Calculated properties

a-InGaZnO4, O atom (bonded to 3 Ga; 3.62 Å from the defect) at an O vacancy holding one H (charge -1; as H on metal; the missing O was bonded to 1 In and 2 Ga; nearest metals Ga at 1.7 Å, Ga at 1.8 Å, In at 2.4 Å, Zn at 2.8 Å and Zn at 3.2 Å) by LAK on r²SCAN geometries (remark: such values missed their lab check; a learned potential made the glass; metals trap two of the electrons, and in HSE06 such forms are almost never as stable as charge +1) => electric quadrupole coupling constant C_Q of the O-17 nucleus 4.77 MHz
α-cristobalite SiO2(101) with 4.9 Q³ silanols/nm², O atom (in CH3O3Zn; bonded to 2 O) of the adsorbed product of the step O-ZnMe* + O3 → O-Zn(OOOMe)* (earlier: ZnMe2 binds at O-H and loses Me as CH4), coverage 0.61 per nm² by PBEsol ΔSCF on r²SCAN+rVV10 geometries (remark: not checked against measurements; the product may have lower forms; less sure, as electrons probably drifted into a level that the hole pulls down) => O 1s CLS vs. O bonded to 2 O in gas-phase O3 -6.72 eV
Bi_Ru in a-Ru50Ti50, mean over sites by PBEsol on r²SCAN geometries (remark: the same calculation in r2SCAN missed its lab check; a learned potential made the glass; some hops end in hardly any well; only 2 sites gave a value; sites were chosen for an easy hop of the host's atom) => activation energy of the vacancy hop relative to that of Ru itself (difference in barriers minus vacancy binding) -1.03 eV
aqueous-phase reaction of Ge(OH)3-OH with F⁻ that breaks the Ge–O bond, 3 further explicit waters, etchant at 1 mol/L, associative path by DLPNO-CCSD(T)/CBS//B3LYP-D4 plus ωB97M-V/SMD solvation (remark: this method missed its lab check; the change with temperature is unreliable) => log10 of the Eyring rate constant per bond (s⁻¹) at 80 °C and 1 M etchant -0.4
silicon, Bi_{Si}-Bi_{Si}, charge 0, atom: Si with 3 Si at 2.32 to 2.36 Å and 1 Bi at 2.60 Å, 2.6 Å from the defect by HSE06 ΔSCF on r²SCAN geometries (remark: such values missed their lab check; one k-point can split like atoms by about 0.3 eV; the frozen core may make Si's shifts 10 to 20% too large) => Si 2p core-level binding energy shift from the defect-free crystal -0.10 eV
bare monoclinic ZrO2(-111), reaction Sn(NMe2)4 → Sn(NMe2)3* + NMe2* (dissociative adsorption), 1.33 nm² cell by rev-vdW-DF2//r²SCAN+rVV10 (remark: r2SCAN+rVV10 missed its lab check on barriers) => Ea (from the adsorbed state) 0.32 eV, transition-state energy relative to the separated reactants -2.46 eV, ΔE‡_rev -0.01 eV, effective barrier (largest climb from any state to a later one along the reaction path) 0.33 eV
the reaction HCHO* → CH2* + O* on Ru(0001) precovered with 2.9 CH2CHCH2 per nm², 1.02 nm² cell by r²SCAN+rVV10//rev-vdW-DF2 (remark: the same calculation in rev-vdW-DF2 missed its lab check on clean surfaces' barriers; any barrier to entering the layer is left out) => saddle-point energy with respect to the gaseous reactant -0.70 eV
clean amorphous Al2O3, Cl atom (bonded to Al of the surface) of reacted ZrCl4 (split into Cl3Zr (on Al and O) and Cl (on Al)), coverage 0.90 per nm² by HSE06 ΔSCF on r²SCAN+rVV10 geometries (remark: not checked against measurements; one small patch, and a learned potential made the glass; other products may be lower) => Cl 2p3/2 BE shift (reference: Cl attached to Zr in ZrCl4 vapor) -1.80 eV